formula & space group & case & method & remark & result \\
\hline
orthorhombic PdPtNi$_4$Mn$_2$ & Pmmm, orthorhombic & (001) in-plane biaxial strain of +2.25% & DFT-PBEsol & - & magnetic moment 1.18 μB per atom \\
δ-potassium hexafluoroaluminate & - & - & DFT-HSE06 & - & calculated band gap 8.56 eV \\
ScPtCoCu & Pmmm & - & DFT-PBEsol & - & magnetic moment 0.16 μB per atom \\
BaW2O6 & P-31m & - & DFT-r2SCAN & - & reflectance at 589 nm 5.150 %; refractive index at 589 nm 1.587; extinction coefficient at 589 nm 0.019; refractive index at 193 nm 1.687; extinction coefficient at 193 nm 0.927 \\
orthorhombic BiSc$_5$Te$_4$ & Immm, orthorhombic & - & SCAN+rVV10 & - & density of states within about 0.2 eV of the Fermi level 0.646 states/eV per atom \\
D022 Ni$_3$Nb & - & uniaxial strain ε = +1% along [001] & DFT-r2SCAN & - & density of states within about 0.2 eV of the Fermi level 0.393 states/eV per atom; mean Fermi velocity 4.229 10⁵ m/s; energy relative to the unstrained cell 0.725 meV/atom; uniaxial stress, positive in tension 2.142 GPa \\
tetragonal TaSbRh$_6$ & P4/mmm, tetragonal & uniaxial strain ε = -1.2% along [110] & DFT-r2SCAN & - & mean transverse strain 0.321 % \\
tetragonal NbSc$_2$As$_3$ & I4/mmm, tetragonal & - & PBEsol+DMFT & - & largest lasting moment of a d shell in the paramagnet 0.354 μB; largest instantaneous moment of a d shell 1.798 μB; mass enhancement of the quasiparticles 1.185 \\
monoclinic cobalt pernitride & P2$_1$/c, monoclinic & in the IrN$_2$ lattice & BLYP & - & density of states within about 0.4 eV of the Fermi level 0.658 states/eV per atom; spin polarisation near the Fermi level -33.14 %; largest spin moment on one atom 0.769 μB \\
Zr3TaC2N2 & R-3m & +2% biaxial strain in the (0001) plane & TPSS & - & density of states within about 0.2 eV of the Fermi level 0.306 states/eV per atom \\
hexagonal BiIn$_2$Ni$_3$ & P6$_3$/mmc, hexagonal & - & MACE-MPA-0 (machine-learned potential) & - & volume 18.3 Å³ per atom \\
orthorhombic ordered Sr$_{0.5}$Ca$_{0.5}$PdO$_3$ & Amm2, orthorhombic & - & MACE-MPA-0 (machine-learned potential) & - & volume 12.2 Å³ per atom \\
rhombohedral NiCo$_2$Ru$_5$ & R$\bar{3}$m, rhombohedral & - & DFT-r2SCAN & - & formation energy 0.33 eV per atom \\
Fe3PtPdNi7 & Fmmm & Fmmm order with 80% unlike pairs & DFT-PBEsol & - & density of states within about 0.4 eV of the Fermi level 0.901 states/eV per atom; spin polarisation near the Fermi level -57.92 %; largest spin moment on one atom 3.037 μB; energy relative to the Pmm2 order -1.908 meV/atom \\
cubic Co$_4$P$_6$N$_{12}$S & I$\bar{4}$3m, cubic & - & DFT-PBEsol & not the ground state & volume 11.7 Å³ per atom \\
MgZn5S6 & C222 & - & DFT-PBEsol & - & static dielectric constant 8.6 \\
monoclinic VTeS & P2/m, monoclinic & spin-polarized, FM & r2SCAN+D3(BJ) & - & magnetic moment 0.34 μB per atom \\
triclinic Ag$_3$LiC$_4$N$_4$S$_4$ & P1, triclinic & - & sX-LDA & - & calculated smallest direct gap 4.090 eV \\
rhombohedral FeTi$_3$S$_6$ & R$\bar{3}$, rhombohedral & - & DFT-PBEsol & - & density 4.201 g/cm³; mean distance to the nearest neighbour 2.306 Å; lattice constant a 5.715 Å; lattice constant c 16.43 Å; mean distance from the Fe site to its 6 nearest neighbours 2.265 Å \\
VPtS4 & P-3m1 & - & rev-vdW-DF2 & - & formation energy -0.70 eV per atom \\
In2SiSTe2 & P3m1 & - & DFT-r2SCAN & doubtful & lattice constant c 11.16 Å \\
trigonal V$_3$SnS$_5$Te$_3$ & P3m1, trigonal & - & HSE06+D3(BJ) & - & calculated band gap 0.00 eV \\
hexagonal Cu$_2$YMg & P6$_3$/mmc, hexagonal & - & r2SCAN+rVV10 & - & density of states within about 0.2 eV of the Fermi level 0.705 states/eV per atom \\
cubic Cu$_7$Nb & Fm$\bar{3}$m, cubic & in the NbCo$_7$ lattice & DFT-r2SCAN & - & density of states within about 0.2 eV of the Fermi level 0.904 states/eV per atom \\